Computed values

HSE06 predicts that CoIrLa$_{6}$ (10$\bar{1}$0) (space group R$\bar{3}$) (7.8 Å slab) has a calculated band gap of 0.00 eV. HSE06 predicts that CsK3Hf4Te8 (space group R3m) has a calculated band gap of 0.00 eV.